Calculated properties

| crystal | space group | system | method | result |
|---|---|---|---|---|
| CV | - | (001) surface slab, thickness ≈ 8 Å | rev-vdW-DF2 | calculated energy band gap 0.00 eV |
| BiSbSeTe2 | Cm | (010) surface, 8.5 Å film | PBE+D3 | valence band maximum below the vacuum level 4.46 eV |